{"compound": "monoclinic HfO2", "space_group": "No. 14", "system": "zirconium on the hafnium site neighboring copper at an interstitial site (Zr_Hf–Cu_i), charge 0, spin 1/2, about C1 symmetry, nucleus: Hf with 7 O at 2.04 to 2.28 Å, 3.45 Å from the atom with the most spin", "method": "DD-PBE0 on HSE06 geometries", "remark": "hardly checked against measurements for such a metal; this charge is never the stable one; the isotropic part lacks core polarization", "¹⁷⁷Hf isotropic hyperfine parameter a_iso [MHz]": 39.2, "¹⁷⁷Hf anisotropic hyperfine parameter b (A∥ = a + 2b) [MHz]": 1.15}
{"compound": "α-cristobalite SiO2(101) with a single-silanol density of 4.9 nm⁻²", "system": "reaction Zn-O-H* + SiH3(NiPr2) → Zn-O-SiH3* + HNiPr2 (next cycle's ligand exchange; following O-H* + ZnMe2 → O-ZnMe* + CH4 and then O-ZnMe* + H2O → O-Zn(OH)* + CH4; the grafted Zn is bonded to one O and one OH of the surface), periodic cell with a 1.63 nm² cross section", "method": "transition-state theory on HSE06-D3(BJ)//r2SCAN+rVV10", "remark": "r2SCAN+rVV10 missed its lab check on barriers; a barrierless path may exist; a lower path may exist; the reference surface relaxed to a lower form", "log10 of the rate constant (s⁻¹) for reaction from the adsorbed state at 100 °C": 4.7, "log10 of the rate constant (s⁻¹) for reaction from the adsorbed state at 200 °C": 6.3, "log10 of the rate constant (s⁻¹) for reaction from the adsorbed state at 300 °C": 7.4, "log10 of the rate constant (s⁻¹) for reaction from the adsorbed state at 400 °C": 8.1}